We ran one-shot HSE06 on r²SCAN+rVV10 orbitals and geometries on a free-standing (001) film of 6 cation layers cut from monoclinic (P21/c) ZrO2 (2×1 cell, bare, doped with 2 N for O and 1 O vacancy per 54 Å² cell, dopants in the second cation layer) (remark: the same calculation in r2SCAN+rVV10 missed its lab check; includes a move of the O vacancy to the surface; the doped film is only metastable with the dopants in the middle) and found that its ΔE_seg referenced to the centre of the slab (negative favours segregation) is -0.263 eV per N.
When a free-standing TiO₂(110) thin film (rutile, P42/mnm, 6 cation layers) (2×1 cell, bare, doped with 1 N for O and 1 F for O per 38 Å² cell, dopants in the outermost cation layer) is calculated with LDA on r²SCAN+rVV10 geometries (remark: the same calculation in r2SCAN+rVV10 missed its lab check), the ΔE_seg referenced to the centre of the slab (negative favours segregation) is -0.412 eV per N.